{"formula": "LaPd3B", "sg": "Pm-3m", "case": "at the lattice parameters of YbPd3B", "xc": "AM05", "calculated band gap [eV]": 0.0}